Calculated properties

| Crystal | Case | Method | Remark | Transition-state energy (relative to the separated reactants) [eV] | Activation barrier (from the adsorbed state) [eV] |
|---|---|---|---|---|---|
| amorphous SiO2 surface with an OH density of 4.1 nm⁻² | reaction O-H* + Mo(NtBu)2(NMe2)2 → O-Mo(NtBu)2(NMe2)* + HNMe2 (Mo(NtBu)2(NMe2)2 = bis(tert-butylimido)bis(dimethylamido)molybdenum) at a full inhibitor layer of butylphosphonic acid (bound by BuPO3H2 + OH* → PC4H10O3* + H2O; 3.4 per nm²), 1.45 nm² cell | HSE06-D3(BJ)//r2SCAN+rVV10 | not checked against measurements; from a constrained structure, not a true saddle; one patch of a glass that a learned potential made; the slab has a lower form | 4.31 | 5.30 |